First-principles data

compound & method & remark & result \\
\hline
Ru (0001) on BaSO$_{4}$ (100) & r2SCAN+rVV10 & - & interface spacing 2.18 Å \\
Mo (110) on a BAs (110) substrate & r2SCAN+rVV10 with HSE06 band edges & this method failed a lab check: a barrier's change between two metals on one substrate & Schottky barrier height for electrons 1.15 eV; Schottky barrier height for holes 0.61 eV \\
Al (111) with a Ca(OH)$_{2}$ (0001) overlayer & r2SCAN+rVV10 & an idealized interface; this method failed its lab check & static (relaxed-ion) inverse interfacial capacitance 2.7 m²/F; EOT increase with ions allowed to relax 0.9 Å \\
junction between AlGaN (Al content 12.5%) and GaN, pseudomorphic on GaN(10$\bar{1}$0) & HSE06 with spin–orbit coupling & this method failed a lab check: barrier for holes & valence band step from GaN to Al$_{0.125}$Ga$_{0.875}$N -0.072 eV \\
I4/mmm Ca4Sb2O(001) on C2/c Y2MoO6(100) & r2SCAN+rVV10 with HSE06 band edges & - & valence band step from Y$_{2}$MoO$_{6}$ to Ca$_{4}$Sb$_{2}$O 2.57 eV; conduction band step from Y$_{2}$MoO$_{6}$ to Ca$_{4}$Sb$_{2}$O 0.61 eV \\
4H-SiC–a-Ta$_{0.7}$Er$_{0.3}$O$_{2.2}$ interface & DFT-r2SCAN & a learned potential made the glass & dielectric film density 7.731 g/cc; optical permittivity of the dielectric 3.921 \\
Si–a-Tm$_{0.7}$Al$_{0.3}$O$_{0.91}$N$_{0.39}$ interface & DFT-r2SCAN & a learned potential made the glass; this method failed its lab check & dielectric film density 7.761 g/cc; optical permittivity of the dielectric 4.187 \\
Ag$_{3}$PSe$_{4}$ (110) with a Mo$_{3}$Te$_{4}$ (01$\bar{1}$2) overlayer & r2SCAN+rVV10 & this method failed a lab check: work of separation & work of separation (WoS) 0.51 J m-2 \\
Zr$_{2}$Se (100) on a SnO (001) substrate & r2SCAN+rVV10 with HSE06 band edges & this method failed a lab check: a barrier's change between two metals on one substrate & Schottky barrier height for electrons -0.20 eV; Schottky barrier height for holes 0.45 eV \\
Ta$_{3}$N$_{5}$ (110) with a Tm (10$\bar{1}$0) overlayer & r2SCAN+rVV10 & - & smallest cross-interface atomic separation 2.29 Å; interface dipole barrier -0.59 eV \\
F-43m ZnTe(110) on F-43m SiGe(110) & r2SCAN+rVV10 with HSE06 band edges & - & valence band step from SiGe to ZnTe -0.80 eV; conduction band step from SiGe to ZnTe 0.22 eV \\
InAs–a-Be$_{0.7}$Mg$_{0.3}$O$_{0.73}$N$_{0.18}$ interface & r2SCAN with hybrid band edges & a learned potential made the glass; this method failed its lab check & conduction band step from InAs to Be$_{0.7}$Mg$_{0.3}$O$_{0.73}$N$_{0.18}$ 3.665 eV; valence band step from Be$_{0.7}$Mg$_{0.3}$O$_{0.73}$N$_{0.18}$ to InAs 1.927 eV \\
Bi$_{12}$SiO$_{20}$ (110) with a Hf (0001) overlayer & r2SCAN+rVV10 & - & smallest cross-interface atomic separation 1.92 Å; interface dipole barrier 0.22 eV \\
monolayer MoSe$_{2}$–a-Zr$_{0.9}$Ti$_{0.1}$O$_{2}$ interface & r2SCAN with hybrid band edges & a learned potential made the glass; this method failed its lab check & conduction band step from MoSe$_{2}$ to Zr$_{0.9}$Ti$_{0.1}$O$_{2}$ 1.371 eV; valence band step from Zr$_{0.9}$Ti$_{0.1}$O$_{2}$ to MoSe$_{2}$ 2.355 eV \\
BeAl$_{2}$O$_{4}$ (100)/BiCuS$_{2}$ (001) stack & r2SCAN+rVV10 with HSE06 band edges & - & valence band step from BiCuS$_{2}$ to BeAl$_{2}$O$_{4}$ -1.23 eV; conduction band step from BiCuS$_{2}$ to BeAl$_{2}$O$_{4}$ 5.98 eV \\
NbRh on 6H-SiC(0001) & r2SCAN with HSE06 band edges & this method failed its lab check & Schottky barrier height for electrons 0.96 eV; Schottky barrier height for holes 1.95 eV \\
4H-SiC–a-Hf$_{0.7}$Si$_{0.3}$O$_{2}$ interface & r2SCAN with hybrid band edges & a learned potential made the glass; this method failed a lab check: barrier for electrons & conduction band step from 4H-SiC to Hf$_{0.7}$Si$_{0.3}$O$_{2}$ 1.307 eV \\
PdSi contact on Si (100), with Mg segregation & DFT-r2SCAN & - & interfacial energy 0.86 J m-2 \\
Na$_{2}$O (111) with a Co$_{2}$FeGa (111) overlayer & r2SCAN+rVV10 & - & smallest cross-interface atomic separation 1.99 Å; interface dipole barrier 3.75 eV \\
HgCdTe$_{2}$ (001) [zincblende (100)] with a CdZnTe$_{2}$ (100) [zincblende (110)] overlayer & r2SCAN+rVV10 & - & work of separation (WoS) 0.21 J m-2; smallest cross-interface atomic separation 2.84 Å; interface dipole barrier 0.17 eV \\
Bi$_{2}$In$_{4}$S$_{9}$ (100) with a TiSi$_{2}$ (010) [Cmcm] overlayer & r2SCAN+rVV10 & this method failed a lab check: work of separation & work of separation (WoS) 1.22 J m-2 \\
Ta$_{2}$Ni contact on InP (100) & r2SCAN with HSE06 band edges & this method failed its lab check & Schottky barrier height for electrons 0.43 eV; Schottky barrier height for holes 0.91 eV \\
OsSb$_{2}$ (110) with a Ca$_{3}$WO$_{6}$ (010) overlayer & r2SCAN+rVV10 & - & work of separation (WoS) 0.85 J m-2; smallest cross-interface atomic separation 2.02 Å; interface dipole barrier -0.46 eV \\
Lu$_{3}$Si$_{5}$ contact on Si (110), with B segregation & r2SCAN with HSE06 band edges & this method failed its lab check & Schottky barrier height for electrons 0.82 eV; Schottky barrier height for holes 0.29 eV \\